We ran B3LYP-D4/C-PCM with no outer waters on aqueous [Rh(NH3)3(H2O)3]³⁺ (octahedral, singlet) and found that its highest harmonic wavenumber is 3787 cm-1. We ran B3LYP-D4/C-PCM with no outer waters on [WO(C6H4O2)(OH)(H2O)2](aq) (distorted octahedral, doublet, ligand bound by 2 phenolic O; ligand, in any protonation state: catecholate) and found that its highest harmonic wavenumber is 3826 cm-1. When [As(C4H3O6)(OH)]⁻(aq) (trigonal pyramidal, singlet, ligand bound by 1 alcohol O and 1 carboxyl O, protonated at alcohol O; ligand, in any protonation state: L-tartrate) is calculated with B3LYP-D4/C-PCM with no outer waters, the highest harmonic wavenumber is 3501 cm-1. We ran B3LYP-D4/C-PCM with no outer waters on [GeOCl(OH)]2- in aqueous media (trig. pyramidal, 2S + 1 = 1) and found that its highest harmonic wavenumber is 3776 cm-1. We ran B3LYP-D4/C-PCM with no outer waters on [Ce(H2PO4)3(H2O)6](aq) (tricapped trigonal prismatic, doublet, ligand bound by 3 phosphoryl O, protonated at phosphoryl O ×6; ligand, in any protonation state: phosphate) and found that its highest harmonic wavenumber is 3836 cm-1. When [Ru(SO4)(OH)(H2O)4]⁻(aq) (octahedral, singlet, ligand bound by 1 sulfuryl O; ligand, in any protonation state: sulfate) is calculated with B3LYP-D4/C-PCM with no outer waters, the highest harmonic wavenumber is 3804 cm-1. We ran B3LYP-D4/C-PCM with no outer waters on the [Cu(C6H18N4)]⁺ cation in water (roughly tetrahedral, singlet, ligand bound by 4 amine N; ligand, in any protonation state: triethylenetetramine) and found that its highest harmonic wavenumber is 3552 cm-1. We ran B3LYP-D4/C-PCM with no outer waters on [Sc(C3H2O4)2(H2O)2]⁻(aq) (octahedral, singlet, ligand bound by 4 carboxyl O; ligand, in any protonation state: malonate) and found that its highest harmonic wavenumber is 3828 cm-1. When aqueous [Ru(C6H5O7)(H2O)3]⁻ (octahedral, singlet, ligand bound by 1 alcohol OH and 2 carboxyl O, protonated at coordinated alcohol O; ligand, in any protonation state: citrate) is calculated with B3LYP-D4/C-PCM with no outer waters, the highest harmonic wavenumber is 3810 cm-1. We ran B3LYP-D4/C-PCM with no outer waters on [Cu(C9H6NO)(H2O)](aq) (distorted T-shaped, singlet, ligand bound by 1 phenolic O and 1 ring N; ligand, in any protonation state: 8-hydroxyquinolinate) and found that its highest harmonic wavenumber is 3819 cm-1. We ran B3LYP-D4/C-PCM with no outer waters on the [Y(C5H7O2)(OH)(H2O)5]⁺ cation in water (square antiprismatic, singlet, ligand bound by 2 carbonyl O; ligand, in any protonation state: acetylacetonate) and found that its highest harmonic wavenumber is 3839 cm-1.